Computed values

Within rev-vdW-DF2, adsorbed AlH3Br on Mo(110) (remark: this method missed its lab check; a bond is so stretched that an adsorbate may be little more than its pieces; some starts fell apart, so it may be short-lived) is found to have a ΔEf (vs. Al(s), HBr(g), H2(g)) of -3.88 eV.
Within RPBE//rev-vdW-DF2, adsorbed CH3CNHCH3 on Ru(0001) (remark: the same calculation in rev-vdW-DF2 missed its lab check) is found to have an energy of formation from CH4(g), NH3(g) and H2(g) of 3.27 eV.